| Compound | Symmetry | Case | Theory | Remark | Result | experiment |
|---|---|---|---|---|---|---|
| rutile-type nickel fluoride | - | +1.6% (001) biaxial strain | PBEsol | - | highest spin moment of any atom 1.615 Bohr magnetons; total energy per atom referenced to zero strain 2.512 meV per atom; average in-plane normal stress (+ tensile, − compressive) 2.617 GPa | unstrained NiF2 (tetragonal, P42/mnm): ordered moment 2 μB (for Ni, 23 K) |
| V4Mn2Fe3O18 | No. 2 | - | PBE+U | - | highest spin moment of any atom 4.290 Bohr magnetons | - |
| Mn3InN | No. 221 | - | HSE06 | - | highest spin moment of any atom 3.291 Bohr magnetons | - |
| HgMnHfF7 | No. 63 | - | r2SCAN | - | highest spin moment of any atom 4.600 Bohr magnetons | - |
| Ag2MnSnS4 | No. 121 | - | PBEsol | - | highest spin moment of any atom 3.986 Bohr magnetons | - |
| MnZnSb2O7 | C2 | - | HSEsol | - | highest spin moment of any atom 4.570 Bohr magnetons | - |
| cobalt chloride (CoCl2) | - | two-dimensional (2D) nanosheet, isotropic in-plane strain of +1.2% | LDA | - | highest spin moment of any atom 2.408 Bohr magnetons; total energy per atom referenced to zero strain 1.918 meV per atom; mean in-plane 2D stress (positive = tensile) 0.781 N/m | - |
| Ca3Ni4Bi8 | Pbam | - | PBE | - | highest spin moment of any atom 0.000 Bohr magnetons | - |
| Cs3MnZn2F9 | No. 194 | - | r2SCAN | - | highest spin moment of any atom 4.630 Bohr magnetons | - |
| GdSeS | No. 129 | +3.38% shear, axes [100] and [001] | PBE | - | highest spin moment of any atom 6.729 Bohr magnetons; total energy per atom referenced to zero strain 2.820 meV per atom; shear stress 1.217 GPa | - |
| K3NiVO4 | No. 63 | - | PBE+U | - | highest spin moment of any atom 0.000 Bohr magnetons | - |
| V2W3C | No. 213 | - | PBE | - | highest spin moment of any atom 0.000 Bohr magnetons | - |
| Mg2Cr2MnO8 | Pmn21 | - | PBE+U | - | highest spin moment of any atom 3.150 Bohr magnetons | - |
| CoZnO2 | P3m1 | -1.2% biaxial strain in the (0001) plane | PBEsol | - | highest spin moment of any atom 2.499 Bohr magnetons; total energy per atom referenced to zero strain 2.063 meV per atom; average in-plane normal stress (+ tensile, − compressive) -2.117 GPa | - |
| HfVSe4 | No. 14 | - | HSE06 | - | highest spin moment of any atom 1.655 Bohr magnetons | - |
| CdFeTe3O8 | No. 5 | - | r2SCAN | - | highest spin moment of any atom 3.650 Bohr magnetons | - |
| Zr2SnMoTe8 | P2/m | - | HSE06 | not the ground state | highest spin moment of any atom 1.386 Bohr magnetons | - |
| V4InO10 | No. 12 | - | r2SCAN | - | highest spin moment of any atom 0.440 Bohr magnetons | - |
| LaPrCl6 | P-6 | +2.4% biaxial strain in the (0001) plane, other dimensions held | r2SCAN | - | highest spin moment of any atom 1.857 Bohr magnetons | - |
| CsMn2F6 | No. 227 | - | PBE+U | - | highest spin moment of any atom 4.360 Bohr magnetons | - |
| CaMnO2 | No. 12 | -2.4% biaxial strain parallel to (001), zero out-of-plane strain | PBE | - | highest spin moment of any atom 4.395 Bohr magnetons; total energy per atom referenced to zero strain 14.93 meV per atom; average in-plane normal stress (+ tensile, − compressive) -7.990 GPa | - |
| Cd2TiMnO6 | No. 123 | - | r2SCAN | - | highest spin moment of any atom 2.766 Bohr magnetons | - |
| Cu2FeSnS4 | Fmm2 | - | LAK | - | highest spin moment of any atom 3.400 Bohr magnetons | - |
| CdMnTe2 | Cm | +1.5% biaxial strain in the (001) plane | PBEsol0 | - | highest spin moment of any atom 4.436 Bohr magnetons | - |